Calculations on free-standing 2H-MoTe<sub>2</sub> monolayer with Si at the Mo site with HSE06 (remark: such sites, shapes and spins missed their lab check) yield a minimum Si–Te distance for defect charge -1 of 2.60 Å, a Bader net charge on silicon in charge state -1 of 0.67 e, a minimum Si–Te distance for defect charge -2 of 2.59 Å and a Bader net charge on silicon in charge state -2 of 0.70 e.